A Zn atom (neighbours O at 1.98, 2.01 and 2.13 Å; H at 1.66 Å; nearest metal In at 2.72 Å; 1.66 Å from the defect) at an O vacancy with one H 2.5 Å away (charge -1; as H on metal; the missing O was bonded to 1 In and 3 Zn; the metals nearest to the vacant site are In at 1.6 Å, Zn at 1.8 Å, Zn at 1.8 Å, Zn at 2.1 Å and In at 3.4 Å) in a-InZnO (In:Zn = 1:2) was studied in HSE06 ΔSCF on r²SCAN geometries (remark: not checked against measurements; a learned potential made the glass; it may ionize in a larger cell; metals trap two of the electrons, and in HSE06 such forms are almost never as stable as charge +1; without the cell's charged background, about 0.2 eV higher per unit of positive charge), where its core-electron binding energy shift ΔCEBE of Zn 2p from the Zn mean in the defect-free film equals -0.07 eV. A Zn atom (bonded to 2 O at 1.96 to 2.09 Å and 1 Ga at 2.38 Å; 1.7 Å from the defect's centre; 0.1 Å into the amorphous Al2O3 from the interface) at an O vacancy (charge 0; 1.0 Å into the amorphous InGaZn4O7 from the interface) in a stack of a-Al2O3 on a-InGaZn4O7 was studied in HSE06 ΔSCF (remark: atoms' shifts narrowly missed their lab check; one small model of the interface; includes a wider rearrangement of the stack; atoms move off their sites; includes this model's interface dipole), where its Zn 2p BE shift (reference: mean peak position inside the amorphous InGaZn4O7, defect absent) equals 0.44 eV. A Zn atom (neighbours O at 1.89, 1.94, 1.96 and 2.34 Å; nearest metal Ga at 2.89 Å) in amorphous In-Ga-Zn oxide (In:Ga:Zn = 2:3:1) (defect-free, quenched sample 3) was studied in LAK ΔSCF on r²SCAN geometries (remark: not checked against measurements; a learned potential made the glass), where its core-electron binding energy shift ΔCEBE of Zn 2p from the Zn mean in the defect-free film equals -0.24 eV. A Zn atom (bonded to 4 O at 1.83 to 2.08 Å; 4.0 Å from the defect's centre; 2.4 Å into the amorphous InGaZnO4 from the interface) at C on O's site with added H (charge +7; 4.6 Å into the amorphous InGaZnO4 from the interface) in a stack of a-Al2O3 on a-InGaZnO4 was studied in HSE06 ΔSCF (remark: atoms' shifts narrowly missed their lab check; one small model of the interface; includes a wider rearrangement of the stack; an unsure alignment; atoms move off their sites), where its Zn 2p BE shift (reference: mean peak position inside the amorphous InGaZnO4, defect absent) equals 1.44 eV. Within HSE06 ΔSCF on r²SCAN geometries, a Zn atom (with a share of the trapped electrons; neighbours O at 1.99, 2.00 and 2.17 Å; nearest metal Ga at 2.44 Å; 1.78 Å from the defect) at an O vacancy holding one H (charge -1; as H on metal; the missing O was bonded to 1 Ga and 3 Zn; nearest metals Ga at 1.6 Å, Zn at 1.8 Å, Zn at 2.1 Å, Zn at 2.7 Å and Ga at 3.2 Å) in a-GaZnO (Ga:Zn = 1:5) (remark: not checked against measurements; a learned potential made the glass; metals trap two of the electrons, and in HSE06 such forms are almost never as stable as charge +1; without the cell's charged background, about 0.2 eV higher per unit of positive charge) is found to have a core-electron binding energy shift ΔCEBE of Zn 2p from the Zn mean in the defect-free film of -0.02 eV. Within LAK ΔSCF on r²SCAN geometries, a Zn atom (neighbours O at 1.92, 2.12 and 2.13 Å; H at 1.72 Å; nearest metal Zn at 2.97 Å; 1.72 Å from the defect) at an O vacancy with one H 4.3 Å away (charge -1; as H on metal; the missing O was bonded to 2 In and 2 Zn; the metals nearest to the vacant site are In at 1.7 Å, Zn at 1.9 Å, Zn at 2.0 Å, Zn at 2.6 Å and Zn at 3.3 Å) in amorphous mixed oxide of indium, gallium and zinc in the atomic proportions 1:1:2 (remark: not checked against measurements; a learned potential made the glass; it may ionize in a larger cell; metals trap two of the electrons, and in HSE06 such forms are almost never as stable as charge +1; includes a lasting rearrangement of the glass; without the cell's charged background, about 0.2 eV higher per unit of positive charge) is found to have a core-electron binding energy shift ΔCEBE of Zn 2p from the Zn mean in the defect-free film of -0.14 eV. Within LAK ΔSCF on r²SCAN geometries, a Zn atom (neighbours O at 1.94, 2.02, 2.03 and 2.15 Å; nearest metal Zn at 2.84 Å; 2.38 Å from the defect) at interstitial H (charge +1; as a hydroxyl; nearest metals Zn at 2.2 Å, Zn at 2.4 Å, Zn at 2.6 Å, Zn at 2.7 Å and In at 2.8 Å) in a-InZnO (In:Zn = 1:5) (remark: not checked against measurements; a learned potential made the glass; without the cell's charged background, about 0.2 eV higher per unit of positive charge) is found to have a core-electron binding energy shift ΔCEBE of Zn 2p from the Zn mean in the defect-free film of 0.46 eV. A Zn atom (with a share of the trapped electrons; neighbours O at 1.92 and 2.06 Å; nearest metal Zn at 2.54 Å; 2.66 Å from the defect) at an O vacancy holding one H (charge -1; as H on metal; the missing O was bonded to 1 In and 3 Zn; nearest metals Zn at 2.2 Å, Zn at 2.2 Å, Zn at 2.2 Å, In at 2.3 Å and Zn at 2.7 Å) in a-InZnO (In:Zn = 1:1) was studied in LAK ΔSCF on r²SCAN geometries (remark: not checked against measurements; a learned potential made the glass; it may ionize in a larger cell; metals trap two of the electrons, and in HSE06 such forms are almost never as stable as charge +1; without the cell's charged background, about 0.2 eV higher per unit of positive charge), where its core-electron binding energy shift ΔCEBE of Zn 2p from the Zn mean in the defect-free film equals 0.48 eV. Within HSE06 ΔSCF on r²SCAN geometries, a Zn atom (neighbours O at 1.91, 1.91 and 2.06 Å; H at 1.64 Å; nearest metal Ga at 3.01 Å; 1.64 Å from the defect) at an O vacancy with one H 2.6 Å away (charge -1; as H on metal; the missing O was bonded to 3 In and 1 Zn; the metals nearest to the vacant site are Ga at 1.7 Å, In at 1.7 Å, In at 2.5 Å, In at 2.9 Å and Zn at 3.2 Å) in amorphous mixed oxide of indium, gallium and zinc in the atomic proportions 4:1:1 (remark: not checked against measurements; a learned potential made the glass; metals trap two of the electrons, and in HSE06 such forms are almost never as stable as charge +1; without the cell's charged background, about 0.2 eV higher per unit of positive charge) is found to have a core-electron binding energy shift ΔCEBE of Zn 2p from the Zn mean in the defect-free film of -0.37 eV. Within HSE06 ΔSCF on r²SCAN geometries, a Zn atom (with a share of the trapped electrons; neighbours O at 1.85 and 2.36 Å; nearest metal Ga at 2.39 Å; 1.89 Å from the defect) at an O vacancy (charge 0; the missing O was bonded to 2 Ga and 1 Zn; nearest metals Ga at 1.7 Å, Zn at 1.9 Å, Ga at 2.9 Å, Ga at 3.0 Å and Ga at 3.6 Å) in a-GaZnO (Ga:Zn = 1:1) (remark: not checked against measurements; a learned potential made the glass; includes a lasting rearrangement of the glass) is found to have a core-electron binding energy shift ΔCEBE of Zn 2p from the Zn mean in the defect-free film of 0.73 eV. A Zn atom (neighbours O at 2.03, 2.06, 2.08 and 2.13 Å; H at 1.68 Å; nearest metal In at 2.88 Å; 1.68 Å from the defect) at interstitial H (charge -1; as H on metal; nearest metals Zn at 1.7 Å, In at 1.9 Å, In at 2.7 Å, In at 3.3 Å and Ga at 3.3 Å) in amorphous In-Ga-Zn oxide (In:Ga:Zn = 5:1:3) was studied in r²SCAN ΔSCF (remark: not checked against measurements; a learned potential made the glass; usually not the lowest form at this charge; without the cell's charged background, about 0.2 eV higher per unit of positive charge), where its core-electron binding energy shift ΔCEBE of Zn 2p from the Zn mean in the defect-free film equals -0.04 eV. Within r²SCAN ΔSCF, a Zn atom (neighbours O at 1.97, 1.98 and 1.99 Å; H at 1.68 Å; nearest metal Ga at 2.89 Å; 1.68 Å from the defect) at interstitial H (charge -1; as H on metal; nearest metals Zn at 1.7 Å, Zn at 1.7 Å, Ga at 2.6 Å, Ga at 3.0 Å and Zn at 3.6 Å) in amorphous mixed oxide of indium, gallium and zinc in the atomic proportions 1:3:2 (remark: not checked against measurements; a learned potential made the glass; usually not the lowest form at this charge; without the cell's charged background, about 0.2 eV higher per unit of positive charge) is found to have a core-electron binding energy shift ΔCEBE of Zn 2p from the Zn mean in the defect-free film of 0.04 eV. Within HSE06 ΔSCF on r²SCAN geometries, a Zn atom (neighbours O at 1.96, 1.97, 2.01 and 2.02 Å; nearest metal Zn at 2.75 Å; 2.35 Å from the defect) at interstitial H (charge +1; as a hydroxyl; nearest metals Zn at 2.3 Å, In at 2.6 Å, In at 2.7 Å, In at 2.7 Å and In at 2.8 Å) in a-InZnO (In:Zn = 2:1) (remark: not checked against measurements; a learned potential made the glass; the structure isn't a minimum in HSE06; without the cell's charged background, about 0.2 eV higher per unit of positive charge) is found to have a core-electron binding energy shift ΔCEBE of Zn 2p from the Zn mean in the defect-free film of 0.42 eV. A Zn atom (neighbours O at 1.87, 1.88 and 1.88 Å; nearest metal Zn at 2.99 Å; 2.47 Å from the defect) at an O vacancy (charge +2; the missing O was bonded to 4 Zn; nearest metals Zn at 1.9 Å, Zn at 2.0 Å, Zn at 2.2 Å, Zn at 2.5 Å and Zn at 3.4 Å) in amorphous In-Ga-Zn oxide (In:Ga:Zn = 1:1:4) was studied in LAK ΔSCF on r²SCAN geometries (remark: not checked against measurements; a learned potential made the glass; includes a lasting rearrangement of the glass; without the cell's charged background, about 0.2 eV higher per unit of positive charge), where its core-electron binding energy shift ΔCEBE of Zn 2p from the Zn mean in the defect-free film equals 0.76 eV. Within LAK ΔSCF on r²SCAN geometries, a Zn atom (neighbours O at 1.81, 1.90 and 1.92 Å; nearest metal Zn at 2.76 Å; 2.36 Å from the defect) at an O vacancy (charge +2; the missing O was bonded to 1 In and 3 Zn; nearest metals Zn at 2.4 Å, In at 2.4 Å, Zn at 2.5 Å, Zn at 2.7 Å and Zn at 2.9 Å) in amorphous In-Zn oxide (In:Zn = 1:3) (remark: not checked against measurements; a learned potential made the glass; without the cell's charged background, about 0.2 eV higher per unit of positive charge) is found to have a core-electron binding energy shift ΔCEBE of Zn 2p from the Zn mean in the defect-free film of 0.86 eV. Within HSE06 ΔSCF on r²SCAN geometries, a Zn atom (neighbours O at 1.90, 2.00 and 2.04 Å; H at 1.66 Å; nearest metal Ga at 2.80 Å; 1.66 Å from the defect) at an O vacancy with one H 3.5 Å away (charge -1; as H on metal; the missing O was bonded to 1 In and 3 Zn; the metals nearest to the vacant site are In at 1.6 Å, In at 1.8 Å, Zn at 2.0 Å, Zn at 3.6 Å and In at 3.9 Å) in InGaZnO4 (amorphous, quench rate = 270 K/ps) (remark: not checked against measurements; a learned potential made the glass; metals trap two of the electrons, and in HSE06 such forms are almost never as stable as charge +1; includes a lasting rearrangement of the glass; without the cell's charged background, about 0.2 eV higher per unit of positive charge) is found to have a core-electron binding energy shift ΔCEBE of Zn 2p from the Zn mean in the defect-free film of 0.42 eV. The metal atom (of those within 4 Å) whose 1s level changes most at an O vacancy (charge +2) in amorphous mixed oxide of indium, gallium and zinc in the atomic proportions 3:1:1 was studied in HSE06 ΔSCF on r²SCAN geometries (remark: not checked against measurements; a learned potential made the glass; without the cell's charged background, about 0.2 eV higher per unit of positive charge; some sites include a lasting rearrangement of the glass), where its Zn 2p core-level shift (CLS) averaged over 8 Zn sites and referenced to the mean Zn binding energy in the defect-free film equals 0.64 eV, its lowest shift in Zn 2p core-electron binding energy (ΔCEBE) among 8 zinc sites, measured from the zinc mean in the defect-free film equals 0.13 eV, its XPS binding-energy shift of Zn 2p from the zinc average in the defect-free film (highest value among 8 sites where the probed atom is Zn) equals 1.05 eV, its average Zn 2p binding energy shift of the 3 Zn atoms coordinated by 3 O, with respect to the Zn average in the defect-free film equals 0.79 eV and its average Zn 2p binding energy shift of the 5 Zn atoms coordinated by 4 O, with respect to the Zn average in the defect-free film equals 0.56 eV. A Zn atom (bonded to 3 O at 1.97 to 2.19 Å and 1 Ga at 2.39 Å; 1.9 Å from the defect's centre; 0.2 Å into the amorphous InGa3Zn2O8 from the interface) at an O vacancy (charge 0; 0.2 Å into the amorphous InGa3Zn2O8 from the interface) in a stack of amorphous Al2O3 on amorphous InGa3Zn2O8 was studied in HSE06 ΔSCF (remark: atoms' shifts narrowly missed their lab check; one small model of the interface), where its Zn 2p BE shift (reference: mean peak position inside the amorphous InGa3Zn2O8, defect absent) equals 0.32 eV. Within LAK ΔSCF on r²SCAN geometries, a Zn atom (neighbours O at 1.88, 1.93, 2.04 and 2.09 Å; nearest metal Ga at 2.93 Å; 2.67 Å from the defect) at an O vacancy (charge +2; the missing O was bonded to 2 Ga and 1 Zn; nearest metals Ga at 2.0 Å, Ga at 2.3 Å, Ga at 2.6 Å, Zn at 2.7 Å and In at 3.4 Å) in amorphous mixed oxide of indium, gallium and zinc in the atomic proportions 1:4:1 (remark: not checked against measurements; a learned potential made the glass; includes a lasting rearrangement of the glass; without the cell's charged background, about 0.2 eV higher per unit of positive charge) is found to have a core-electron binding energy shift ΔCEBE of Zn 2p from the Zn mean in the defect-free film of 0.21 eV. A metal with a share of the trapped electrons at an O vacancy holding one H (charge -1; with two electrons trapped on metals) in amorphous mixed oxide of indium, gallium and zinc in the atomic proportions 1:2:1 was studied in HSE06 ΔSCF on r²SCAN geometries (remark: not checked against measurements; a learned potential made the glass; without the cell's charged background, about 0.2 eV higher per unit of positive charge; some sites may ionize in a larger cell; most sites are probably less stable than at charge +1), where its Zn 2p core-level shift (CLS) averaged over 7 Zn sites and referenced to the mean Zn binding energy in the defect-free film equals -0.27 eV, its lowest shift in Zn 2p core-electron binding energy (ΔCEBE) among 7 zinc sites, measured from the zinc mean in the defect-free film equals -0.61 eV and its XPS binding-energy shift of Zn 2p from the zinc average in the defect-free film (highest value among 7 sites where the probed atom is Zn) equals 0.05 eV. A Zn atom (bonded to 4 O at 1.89 to 2.08 Å and 1 F at 2.18 Å; bonded to the added F; 6.6 Å into the amorphous InGaZnO4 from the interface) at Sn on Ga's site with added F (charge 0; 5.0 Å into the amorphous InGaZnO4 from the interface) in a stack of amorphous SiO2 on amorphous InGaZnO4 (model 2) was studied in PBEsol ΔSCF on HSE06 geometries (remark: atoms' shifts narrowly missed their lab check; one small model of the interface), where its Zn 2p BE shift (reference: mean peak position inside the amorphous InGaZnO4, defect absent) equals -0.21 eV, its ΔE_init(Zn 2p) relative to the mean binding energy inside defect-free a-InGaZnO4 equals -0.23 eV and its Zn 2p final-state shift, referenced to the mean peak position in the interior of the pristine amorphous InGaZnO4 equals 0.02 eV. A Zn atom (neighbours O at 1.87, 1.91 and 2.03 Å; nearest metal Zn at 3.13 Å; 2.4 Å from the defect) at interstitial H (charge +1; as a hydroxyl; nearest metals Zn at 2.4 Å, In at 2.6 Å, Zn at 2.8 Å, Ga at 3.2 Å and Ga at 3.4 Å) in amorphous mixed oxide of indium, gallium and zinc in the atomic proportions 3:2:1 was studied in HSE06 ΔSCF on r²SCAN geometries (remark: not checked against measurements; a learned potential made the glass; without the cell's charged background, about 0.2 eV higher per unit of positive charge), where its core-electron binding energy shift ΔCEBE of Zn 2p from the Zn mean in the defect-free film equals 0.69 eV. Within r²SCAN ΔSCF, a Zn atom (neighbours O at 1.90, 1.96, 1.98 and 1.98 Å; nearest metal In at 3.06 Å; 2.43 Å from the defect) at interstitial H (charge +1; as a hydroxyl; nearest metals Zn at 2.4 Å, Zn at 2.4 Å, In at 2.6 Å, Ga at 2.7 Å and In at 2.9 Å) in amorphous mixed oxide of indium, gallium and zinc in the atomic proportions 5:1:6 (remark: not checked against measurements; a learned potential made the glass; without the cell's charged background, about 0.2 eV higher per unit of positive charge) is found to have a core-electron binding energy shift ΔCEBE of Zn 2p from the Zn mean in the defect-free film of 0.29 eV. A Zn atom (with a share of the trapped electrons; neighbours O at 1.97, 2.02 and 2.18 Å; nearest metal Zn at 2.45 Å; 1.6 Å from the defect) at an O vacancy with one H 3.9 Å away (charge -1; as H on metal; the missing O was bonded to 1 Ga and 3 Zn; the metals nearest to the vacant site are Zn at 1.5 Å, Zn at 1.6 Å, Zn at 1.8 Å, Zn at 2.0 Å and Zn at 3.3 Å) in a-GaZnO (Ga:Zn = 1:2) was studied in HSE06 ΔSCF on r²SCAN geometries (remark: not checked against measurements; a learned potential made the glass; metals trap two of the electrons, and in HSE06 such forms are almost never as stable as charge +1; without the cell's charged background, about 0.2 eV higher per unit of positive charge), where its core-electron binding energy shift ΔCEBE of Zn 2p from the Zn mean in the defect-free film equals 0.18 eV. Within HSE06 ΔSCF, a Zn atom (bonded to 3 O at 1.82 to 1.93 Å; 3.4 Å from the defect's centre; 1.6 Å into the amorphous In3GaZn2O8 from the interface) at an O vacancy with 2 Al in place of 2 Hf beside it (charge 0; 1.1 Å into the amorphous HfO2 from the interface) in a stack of amorphous HfO2 on amorphous In3GaZn2O8 (remark: atoms' shifts narrowly missed their lab check; one small model of the interface; includes a wider rearrangement of the stack; atoms move off their sites) is found to have a Zn 2p binding energy shift with respect to the same atom without the defect of 1.04 eV. A Zn atom (neighbours O at 1.95, 1.96, 2.02 and 2.05 Å; nearest metal Zn at 3.10 Å) in a-InZnO (In:Zn = 5:1) (quenched sample no. 7, free of defects) was studied in r²SCAN ΔSCF (remark: not checked against measurements; a learned potential made the glass), where its core-electron binding energy shift ΔCEBE of Zn 2p from the Zn mean in the defect-free film equals 0.02 eV. A Zn atom (neighbours O at 1.90, 1.93 and 2.08 Å; H at 1.68 Å; nearest metal Ga at 3.05 Å; 1.68 Å from the defect) at an O vacancy with one H 4.0 Å away (charge -1; as H on metal; the missing O was bonded to 2 Ga and 2 Zn; the metals nearest to the vacant site are Ga at 1.3 Å, Zn at 1.8 Å, Zn at 2.0 Å, Zn at 3.1 Å and Ga at 3.6 Å) in amorphous mixed oxide of indium, gallium and zinc in the atomic proportions 1:3:6 was studied in r²SCAN ΔSCF (remark: not checked against measurements; a learned potential made the glass; metals trap two of the electrons, and in HSE06 such forms are almost never as stable as charge +1; includes a lasting rearrangement of the glass; without the cell's charged background, about 0.2 eV higher per unit of positive charge), where its core-electron binding energy shift ΔCEBE of Zn 2p from the Zn mean in the defect-free film equals -0.31 eV. Within LAK ΔSCF on r²SCAN geometries, a Zn atom (with a share of the trapped electrons; neighbours O at 1.93, 1.94 and 2.04 Å; nearest metal Zn at 2.83 Å; 1.55 Å from the defect) at an O vacancy (charge 0; the missing O was bonded to 3 In and 1 Zn; nearest metals Zn at 1.5 Å, In at 2.1 Å, In at 2.1 Å, In at 2.6 Å and In at 3.5 Å) in amorphous mixed oxide of indium, gallium and zinc in the atomic proportions 2:1:1 (remark: not checked against measurements; a learned potential made the glass; it may ionize in a larger cell) is found to have a core-electron binding energy shift ΔCEBE of Zn 2p from the Zn mean in the defect-free film of -0.38 eV.